Simulation summary

r2SCAN predicts that Sr3Cu4Sn4 (I-43m) has a real permittivity ε′ at 633 nm of -4.6 and an imaginary part of the dielectric constant at a wavelength of 633 nm of 17.
HSE06 gives Ru3 Se8 (R-3) a calculated E_gap of 0.00 eV.
r2SCAN+U gives Mg6 Mn1 Ni1 O8 (P4/mmm) an electron mass m* in the basal (ab) plane of 2.1 m_e.
r2SCAN gives Al5 Ba3 (P6_3/mmc) an abs. cross section per particle volume (small sphere in water, 400–700 nm) of 15 μm²/μm³ and an abs. cross section per particle volume (small sphere in water, 700–1350 nm) of 5.7 μm²/μm³.
r2SCAN+rVV10 predicts that WTe2 (P-6m2) has an electron mass m* in the basal (ab) plane of 0.40 m_e and an effective mass of electrons along the crystallographic c axis of 1.2 m_e.
r2SCAN predicts that antiperovskite Sc3AlC has a scandium 3d occupation number per atom of 1.7, a band center ε_3d − EF of occupied Sc states of -1.75 eV, an aluminum 3p occupation number per atom of 2.9, a band center ε_3p − EF of occupied Al states of -1.30 eV, a carbon 2p occupation number per atom of 3.5 and a band center ε_2p − EF of occupied C states of -2.34 eV.
r2SCAN gives Y5Cu2Sb (I4/mcm) an imaginary part of the dielectric constant due to interband transitions at 0.5 eV of 60, an imaginary part of the dielectric constant due to interband transitions at 0.75 eV of 46, an imaginary part of the dielectric constant due to interband transitions at 1 eV of 38, an imaginary part of the dielectric constant due to interband transitions at 1.25 eV of 27, an imaginary part of the dielectric constant due to interband transitions at 1.5 eV of 21 and an imaginary part of the dielectric constant due to interband transitions at 2 eV of 12.
r2SCAN gives Ba1 In2 Pt2 (I4/mmm) an average volume per atom of 25.3 Å^3/atom.
r2SCAN+rVV10 gives C13H13FN2OS (P-1) a bulk modulus B of 10 GPa.
r2SCAN predicts that Ir1 Rh2 Zn8 (Immm) has a Rh 4d PDOS at EF (states/eV/Rh atom) of 0.34, an Ir 5d PDOS at EF (states/eV/Ir atom) of 0.31 and a Zn 3d PDOS at EF (states/eV/Zn atom) of 0.007.
r2SCAN predicts that Ca2MgAg (P4/mmm) has a minimum calcium–silver bond distance d_min of 3.20 Å and a minimum calcium–magnesium bond distance d_min of 3.45 Å.
r2SCAN+U+rVV10 predicts that Cl6 Cr1 In2 K1 (P2_1/c) has a magnitude of the In quadrupole coupling constant of 30.6 MHz, a highest-frequency In NQR line of 4.77 MHz, an EFG tensor eigenvalue Vzz for Cr of -0.93 ×10²¹ V/m², a quadrupole asymmetry parameter for chromium of 0.46, a magnitude of the Cr quadrupole coupling constant of 3.37 MHz and a highest-frequency Cr NQR line of 1.75 MHz.
r2SCAN+U predicts that F6 In1 Mg1 Mo1 (P-31c) has a net magnetization of 0.33 μB/atom.
r2SCAN gives Cr5 Pb1 S8 (C2/m) a band center ε_3p − EF of occupied S states of -4.32 eV.
HSE06 predicts that Cu1 P4 (P2_1/c) has a calculated E_gap of 0.00 eV.
r2SCAN gives MnZn2 (P6/mmm) a heat of formation of -0.11 eV atom⁻¹.